Calculations on the decomposition of SiHCl₃* to SiCl₃* + H* over silicon-terminated Mo₃Si(110) with preadsorbed iodine (5.9 atoms/nm²) (slab cell with a surface area of 1.35 nm²) with optB88-vdW//rev-vdW-DF2 (remark: the same calculation in rev-vdW-DF2 missed its lab check on clean surfaces' barriers; the barrier may be too high, as the path starts above the reactants' lowest state; the layer rearranges into a higher form than its reference, and a lower one may exist) yield a forward activation barrier from the adsorbed reactant of 1.71 eV and a transition-state energy relative to the gas-phase reactant of 1.29 eV.
Calculations on the reaction Ni(dmap)2* → Ni(dmap)* + dmap* on Al-terminated Ni2Al3(10-11) (dmap: 1-dimethylamino-2-propoxide) with rev-vdW-DF2 (remark: this method missed its lab check) yield a forward activation barrier from the adsorbed reactant of 0.33 eV and a transition-state energy relative to the gas-phase reactant of -5.06 eV.
Calculations on the reaction Ru(EtCp)2* → Ru(cyclo[C(CH2CH3)CCHCHCH])(EtCp)* + H* on Ru(10-15) precovered with 5.9 CO per nm² (slab cell with a surface area of 1.69 nm²) with rev-vdW-DF2 (remark: this method missed its lab check on clean surfaces' barriers; an adsorbate's ring lies on the surface, and has nearly left its metal; the barrier may be too low, as DFT didn't follow the whole path) yield a forward activation barrier from the adsorbed reactant of 0.16 eV.
Calculations on the elementary step CH₂C(C)CH₂* → CH₂C(C)CH* + H* on D0₂₃-type ZrAl₃(110) with Al termination with RPBE//rev-vdW-DF2 yield a forward activation barrier from the adsorbed reactant of 1.51 eV.
Calculations on the reaction Ir(cod)* → Ir(cyclo[CH2CH2CHCHCH2CHCHCH])* + H* on Ir(100) (cod: 1,5-cyclooctadiene) with r2SCAN+rVV10//rev-vdW-DF2 (remark: the same calculation in rev-vdW-DF2 missed its lab check) yield a forward activation barrier from the adsorbed reactant of 0.98 eV.
With r2SCAN+rVV10//rev-vdW-DF2, we obtain for the elementary step SiH₃N(CH₃)₂* → SiH₂N(CH₃)₂* + H* over Ni/Si-terminated NiSi(111) with 7.8 Ni adatoms per nm² (slab cell with a surface area of 1.16 nm²) (remark: the same calculation in rev-vdW-DF2 missed its lab check on clean surfaces' barriers; an adsorbed state may be short-lived; it may split as it lands) a forward activation barrier from the adsorbed reactant of 0.01 eV.
With RPBE//rev-vdW-DF2, we obtain for the reaction Ru(C6H6)(chd)* → Ru(cyclo[CCHCHCHCHCH])(chd)* + H* on Al-terminated RuAl(100) precovered with 4.3 C2H5 per nm² (1.61 nm² cell, chd: 1,3-cyclohexadiene) (remark: the barrier may be too high, as the path starts above the reactants' lowest state; the barrier may be too low, as DFT didn't follow the whole path; the reactant is unbound in this method, so this means little) a forward activation barrier from the adsorbed reactant of 2.83 eV.
Calculations on CH₂C* → CH₂* + C* on θ-CuAl₂(101) (Al/Cu termination) with RPBE//rev-vdW-DF2 (remark: the surface itself rearranges) yield a forward activation barrier from the adsorbed reactant of 1.83 eV.
Calculations on the reaction chd* → cyclo[CH2CHCHCHCHCH]* + H* on Rh(111) precovered with 6.0 Cl per nm² (1.01 nm² cell, chd: 1,3-cyclohexadiene) with r2SCAN+rVV10//rev-vdW-DF2 (remark: the same calculation in rev-vdW-DF2 missed its lab check on clean surfaces' barriers; the layer rearranges into a higher form than its reference, and a lower one may exist; the slab's lower magnetic state isn't used) yield a forward activation barrier from the adsorbed reactant of 0.16 eV.
Calculations on the reaction SiH3N(CH3)2* → SiH2N(CH3)2* + H* on Ru/Si-terminated CsCl-type RuSi(110) precovered with 3.1 PF3 per nm² (0.97 nm² cell) with RPBE//rev-vdW-DF2 yield a forward activation barrier from the adsorbed reactant of 0.18 eV, a transition-state energy relative to the gas-phase reactant of 0.02 eV and a TS energy shift, covered minus clean surface, gas-referenced of 0.74 eV.
Calculations on the COOH* → CO₂* + H* step on the (001) face of Al/Cu-terminated η2-CuAl, indexed with b < c < a with optB88-vdW//rev-vdW-DF2 (remark: the same calculation in rev-vdW-DF2 missed its lab check) yield a forward activation barrier from the adsorbed reactant of 0.99 eV.
With r2SCAN+rVV10//rev-vdW-DF2, we obtain for the decomposition of chemisorbed or physisorbed Si₂H₆ to surface-bound SiH₃SiH₂ and H on Si/Ti-terminated Ti₅Si₃(0001) (remark: the same calculation in rev-vdW-DF2 missed its lab check; run without spin, with rev-vdW-DF2's change with spin added; the program warned about an electronic state; the barrier may be too low, as DFT didn't follow the whole path; it probably has a faster way to split) a forward activation barrier from the adsorbed reactant of 0.29 eV and a transition-state energy relative to the gas-phase reactant of -2.37 eV.
With optB88-vdW//rev-vdW-DF2, we obtain for the decomposition of SiH₄* to SiH₃* + H* over silicon-terminated TaSi₂(101̄2) with preadsorbed bromine (7.9 atoms/nm²) (slab cell with a surface area of 1.53 nm²) (remark: the same calculation in rev-vdW-DF2 missed its lab check on clean surfaces' barriers; the surface itself rearranges; it may split as it lands; the layer has a lower arrangement that the search missed; the layer rearranges into a higher form than its reference, and a lower one may exist; may include a further rebuilding of the surface; getting through the layer probably has a higher barrier) a forward activation barrier from the adsorbed reactant of 1.58 eV.
With r2SCAN+rVV10//rev-vdW-DF2, we obtain for the reaction HfCpCl* → HfCl* + (Cp)* on Si-terminated HfSi(210) (axes b < c < a) (remark: the same calculation in rev-vdW-DF2 missed its lab check; a much lower path may exist) a forward activation barrier from the adsorbed reactant of 2.33 eV.
With rev-vdW-DF2, we obtain for the decomposition of (CH₃)₃CNH₂* to (CH₃)₃CNH* + H* over Mo(110) in the presence of coadsorbed cyclopentadienyl (Cp) at 2.3 nm⁻² (slab cell with a surface area of 1.75 nm²) (remark: this method missed its lab check on clean surfaces' barriers) a forward activation barrier from the adsorbed reactant of 0.72 eV.
Calculations on the reaction Co(iPr-dad)2* → Co(CH3CH(CH3)NCHCNCH(CH3)CH3)(iPr-dad)* + H* on Si-terminated CoSi2(111) precovered with 16.1 Si per nm² (1.49 nm² cell, iPr-dad: 1,4-diisopropyl-1,4-diazabutadiene) with r2SCAN+rVV10//rev-vdW-DF2 (remark: the same calculation in rev-vdW-DF2 missed its lab check on clean surfaces' barriers; the barrier may be too high, as the path starts above the reactants' lowest state) yield a forward activation barrier from the adsorbed reactant of 1.29 eV and a transition-state energy relative to the gas-phase reactant of -0.37 eV.
With optB88-vdW//rev-vdW-DF2, we obtain for CH₃NC(CH₃)NCH₂* → CH₃NC(CH₃)NCH* + H* on the Al-terminated NiAl(100) surface (remark: the same calculation in rev-vdW-DF2 missed its lab check) a forward activation barrier from the adsorbed reactant of 1.03 eV and a transition-state energy relative to the gas-phase reactant of -3.32 eV.
Calculations on the reaction Ti(CH3)Cl3* → Ti(CH2)Cl3* + H* on Al-terminated Al3Ti(110) with r2SCAN+rVV10//rev-vdW-DF2 (remark: the same calculation in rev-vdW-DF2 missed its lab check) yield a forward activation barrier from the adsorbed reactant of 1.34 eV and a transition-state energy relative to the gas-phase reactant of -1.00 eV.
Calculations on the reaction Pt(CH3)2(cod)* → Pt(cyclo[CH2CH2CHCHCH2CHCHCH])(CH3)2* + H* on Pt(111) (cod: 1,5-cyclooctadiene) with RPBE//rev-vdW-DF2 (remark: it probably has a faster way to split; the reactant is unbound in this method, so this means little) yield a forward activation barrier from the adsorbed reactant of 0.45 eV.
Calculations on the decomposition of AlCl₃* to AlCl₂* + Cl* over aluminum-terminated Al₃Ta(110) with preadsorbed fluorine (15.1 atoms/nm²) (slab cell with a surface area of 1.4 nm²) with RPBE//rev-vdW-DF2 (remark: the surface itself rearranges; the layer rearranges into a lower form than its reference; it may split as it lands; counts from the reactant's rearranged layer; the search may have missed a lower arrangement of the layer; may include a further rebuilding of the surface) yield a forward activation barrier from the adsorbed reactant of 0.32 eV.
Calculations on the decomposition of SiH₄* to SiH₃* + H* over silicon-terminated NiSi₂(111) with preadsorbed nickel (15.6 atoms/nm²) (slab cell with a surface area of 1.15 nm²) with optB88-vdW//rev-vdW-DF2 (remark: the same calculation in rev-vdW-DF2 missed its lab check on clean surfaces' barriers) yield a forward activation barrier from the adsorbed reactant of 0.03 eV, a reverse barrier referenced to the products adsorbed separately of 0.16 eV and a transition-state energy relative to the gas-phase reactant of -1.24 eV.
Calculations on the reaction TiCpCl3* → TiCpCl2* + Cl* on Si-terminated C54-TiSi2(111) precovered with 7.3 CH3 per nm² (slab cell with a surface area of 1.36 nm²) with rev-vdW-DF2 (remark: this method missed its lab check on clean surfaces' barriers; the surface itself rearranges; the layer rearranges into a lower form than its reference; the barrier may be too high, as the path starts above the reactants' lowest state; counts from the reactant's rearranged layer; the top may be too high, as its layer is in a higher form than the reactant's; may include a further rebuilding of the surface) yield a forward activation barrier from the adsorbed reactant of 1.17 eV.
Calculations on the reaction Ta(HN(CH3)2)(N(CH3)2)4N* → Ta(N(CH3)2)4N* + HN(CH3)2* on N-terminated ε-TaN(10-11) with optB88-vdW//rev-vdW-DF2 (remark: the same calculation in rev-vdW-DF2 missed its lab check) yield a forward activation barrier from the adsorbed reactant of 0.23 eV.
Calculations on Si₂Cl₆* → SiCl₂SiCl₃* + Cl* on the Ni-terminated δ-Ni₂Si(100) surface (b < a < c setting) with 13.4 Si/nm² preadsorbed (slab cell with a surface area of 1.05 nm²) with rev-vdW-DF2 (remark: this method missed its lab check on clean surfaces' barriers; the saddle is mainly another motion than the bond's breaking) yield a forward activation barrier from the adsorbed reactant of 0.43 eV and a transition-state energy relative to the gas-phase reactant of -0.17 eV.